Computed values

Q: What does a collision-limit estimate on ωB97M(2)//PBE0-D3(BJ) give for the gas-phase reaction ScCp2(OSiMe3) → ScCp2 + OSiMe3 (remark: not checked against measurements)?
A: The log10 k∞ (s⁻¹), upper bound, 200 °C is -38.6, the log10 k∞ (s⁻¹), upper bound, 300 °C is -28.4 and the log10 k∞ (s⁻¹), upper bound, 400 °C is -21.2.

Task: estimate the a collision-limit estimate on CCSD(T)//PBE0-D3(BJ) result for the gas-phase reaction FeI3 → FeI2 + I (remark: not checked against measurements; a large T1 diagnostic).
Answer: log10 k∞ (s⁻¹), upper bound, 200 °C -0.4, log10 k∞ (s⁻¹), upper bound, 300 °C 2.5 and log10 k∞ (s⁻¹), upper bound, 400 °C 4.4